r2SCAN with spin–orbit coupling run on C10H13ClN3O3P (space group P-1) finished: r2SCAN band gap with spin-orbit coupling = 3.40 eV
DFT (r2SCAN) run on Sc2HfZr3N6 (space group C2/m) finished: σ_abs/V for a small spherical nanoparticle in water at λ = 400–700 nm = 53 μm²/μm³, σ_abs/V for a small spherical nanoparticle in water at λ = 700–1350 nm = 1.8 μm²/μm³
r2SCAN+rVV10 run on Cs4VS4 (space group P42/nmc) finished: electron effective mass for density of states calculations = 3.7 m_0, conduction band effective density of states Nc at 300 K = 1.8e+20 cm⁻³, energy of the next same-spin conduction band above the lowest conduction band = 0.00 eV, energy offset to the CBM of the other spin channel = 0.75 eV, mh* = 4.7 m_0, DOS effective mass m*_DOS (holes) = 2.5 m_0
hybrid DFT (HSE06) run on CoV3O8 (space group P1) finished: calculated bandgap energy = 2.21 eV
DFT (r2SCAN) run on Hf₂V₃Ga (space group R3̄m, No. 166) finished: σ_abs/V for a small spherical nanoparticle in water at λ = 400–700 nm = 14 μm²/μm³, σ_abs/V for a small spherical nanoparticle in water at λ = 700–1350 nm = 5.0 μm²/μm³
DFT (r2SCAN) run on MnCo4Ga5 (space group P4/mmm) finished: magnetic moment = 0.00 Bohr magnetons per atom
r2SCAN+rVV10 run on K₃Y₃HfSe₈ (space group R3̄m, No. 166) finished: energy offset between the first and second valence bands = 0.00 eV
DFT (r2SCAN) run on Ba₈RhPtAg₂ (space group P2/m, No. 10) finished: ⟨q_Bader⟩(Ba) = 0.88 e, ⟨q_Bader⟩(Rh) = -2.02 e, ⟨q_Bader⟩(Pt) = -1.94 e, ⟨q_Bader⟩(Ag) = -1.55 e
r2SCAN+rVV10 shifted to the HSE06 gap run on DyErO₂Br₂ (space group P4mm, No. 99) finished: long-wavelength limit of the optical refractive index n∞ = 1.99, electronic dielectric constant = 3.95, refractive index at a wavelength of 589 nm = 2.03, long-wavelength birefringence = 0.096, Δn(589 nm) = 0.104, νd = 39
DFT (r2SCAN) run on TlMnScS₃ (space group Cmcm, No. 63) finished: ΔE_hull = 43 meV per atom, crystal binding energy relative to isolated atoms = 4.43 eV/atom, density = 4.84 g cm⁻³, SOC-corrected formation energy = -1.365 eV/atom
r2SCAN+rVV10 run on C₈H₈ClIO (space group P2₁/c, No. 14) finished: calculated direct gap Eg^dir = 3.77 eV, calculated energy gap including spin-orbit interaction = 3.57 eV
r2SCAN+U run on SrFe₃Cr₉O₁₉ (space group P6₃/mmc, No. 194) finished: average volume per atom = 10.5 Å^3/atom
DFT (r2SCAN) run on MnFe₃Co₄ (space group P4/mmm, No. 123) finished: electronic DOS at the Fermi energy = 0.17 per eV per atom
DFT (r2SCAN) run on LaSeF (space group P63/mmc) finished: CBM effective mass = 0.48 m_0
r2SCAN+rVV10 run on SrLa₂GaN (space group P4/mmm, No. 123) finished: magnitude of the La quadrupole coupling constant = 149 MHz, position of the highest-frequency peak in the lanthanum NQR spectrum = 31.8 MHz, zz component of the Ga electric-field-gradient tensor in its principal axis system = 1.52 ×10²¹ V/m², asymmetry parameter η of the Ga EFG tensor = 0.00, magnitude of the Ga quadrupole coupling constant = 6.27 MHz, position of the highest-frequency peak in the gallium NQR spectrum = 3.13 MHz
r2SCAN+rVV10 run on Ba3GaAs3 (space group Cmce) finished: electron mass parallel to the c-axis = 0.46 m_0, electron effective mass along a = 0.67 m_0, conduction-band effective mass along b = 0.97 m_0
DFT (r2SCAN) run on LaZn₂AlGe (space group P4/nmm, No. 129) finished: electronic DOS at the Fermi energy = 0.22 per eV per atom
DFT (r2SCAN) run on LaScP2 (space group R-3m) finished: E_f = -1.69 eV/atom
DFT (r2SCAN) run on Mo₃Fe (space group Cmmm, No. 65) finished: wavelength of the reflectance dip = 440 nm, dip reflectivity R_dip = 57 %
DFT (r2SCAN) run on Ca₂In₉Sn (space group P4/mmm, No. 123) finished: (ρλ)_max (worst transport axis) = 18.1 ×10⁻¹⁶ Ω m²
DFT (r2SCAN) run on CaY₃Rh₈ (space group R3m, No. 160) finished: bulk modulus B0 = 159 GPa
DFT (r2SCAN) run on Ti₄SnSiC₂ (space group P6̄m2, No. 187) finished: bulk modulus B0 = 159 GPa
r2SCAN+U run on Mn₂FeF₆ (space group P4₂/mnm, No. 136) finished: CBM effective mass = 0.53 m_0
hybrid DFT (HSE06) run on TlUCl₄ (space group C2/c, No. 15) finished: largest sphere-integrated U moment magnitude = 2.59 μ_B